Simulation summary

PBEsol + Landauer transport predicts that the Cu-doped Σ9 (114)[1-10] symmetric tilt grain boundary in bcc W (substitutional at W site, 4.69 solute atoms/nm²) (remark: the same calculation in r2SCAN missed its lab check on pure metals' clean boundaries; the functionals differ widely on the added resistance; may not be converged) has a specific resistance added to the clean boundary's of 0.36 fΩ m², a specific resistance of 1.58 fΩ m², a mean electron reflection probability of 60.1 % and a Landauer conductance per area of 0.3791 ×10¹⁵ S/m².